Calculated properties

Compound & Symmetry & System & Functional & Result \\
\hline
Hf2ZrCo2Si3 & Cmcm, #63 & - & r2SCAN & E_p,mid/E_p,max of the three principal plasma energies 0.92; planar-surface α_s 49 %; daylight transmittance at a film thickness of 10 nm 26 %; plasmonic quality factor −ε_1/ε_2 at 633 nm 0.00; reflectance at 633 nm 49 %; difference in reflectivity between polarization directions at a wavelength of 633 nm 8 points \\
NiVTe2 & Pmna & - & Meep, on r2SCAN & wire-grid polarisation extinction ratio for 248 nm light 29.3 dB; wire-grid transmittance T at λ = 248 nm 44 % \\
ordered Mg0.75Zn0.25O & Cm, #8 & - & Boltzmann equation in r2SCAN & fractional contribution of intermode tunnelling to κ_ph at T = 300 K from the phonon Boltzmann equation in r2SCAN 1.00 %; anisotropy factor κ_lat(max)/κ_lat(min) at T = 300 K from the BTE with the r2SCAN meta-GGA 1.35; lattice contribution to the thermal conductivity along the least conducting axis at 300 K, calculated by solving the BTE with the r²SCAN functional 30.68 W/m-K; mode-averaged phonon linewidth normalized by frequency at 300 K with the r2SCAN meta-GGA 0.7 %; isotropic average of the lattice thermal conductivity tensor at 300 K (Boltzmann transport, r2SCAN meta-GGA) 34.74 W/m-K \\
CaRhAl & Pnma, #62 & spin-orbit: if heavy & r2SCAN with the coupling to phonons & γ (r2SCAN, with SOC correction if any) 4.63 mJ/(mol K²) \\
Ti4MoRe5 & P4/mmm, #123 & (001) slab & r2SCAN & specific surface energy 3.32 J m-2 \\
BaAgIn6 & P4/mmm & - & r2SCAN & D_calc 6.98 g/cm³; decomposition energy ΔE_d (compound minus competing phases) -7 meV/atom; E_coh per atom 2.76 eV/atom; density of states at the Fermi level 0.26 per eV per atom \\
rock-salt HfC & Fm-3m & - & r2SCAN & root mean square Fermi velocity 7.65 10⁵ m/s; plasma frequency along the a axis 3.74 eV; ħω_p,b 3.74 eV; c-axis plasma frequency 3.74 eV \\
AgHg2AlTe4 & I-4, #82 & (102) slab & r2SCAN & specific surface energy 0.24 J m-2 \\